Calculated properties

According to r2SCAN, ZrRuPt2 [P4/mmm, No. 123] has an electric field gradient Vzz at Zr of 0.07 ×10²¹ V/m², an EFG asymmetry (Zr) of 0.00, a Zr NQCC (absolute value) of 0.294 MHz, a highest Zr NQR frequency of 0.088 MHz and an electric field gradient Vzz at Ru of -3.48 ×10²¹ V/m².